DFT results

HISS gives a near-interface Si dangling bond with one Si–Si and two Si–O back bonds in a stack of SiO2 on Si0.75Ge0.25(110) coherently strained to Si (1.4 Å into the amorphous SiO2 from interface 1, total charge -1, reaction: Si-H + H in a bond of the channel → bare Si + H2) (remark: one path at one site in one model; the bonds that change differ from those named; the products have a lower arrangement; the same calculation in HSE06 missed its lab check) an energy of the final state relative to the neutral dangling bond alone, H2 in the gas and an electron at the conduction edge of Si0.75Ge0.25 of 0.92 eV.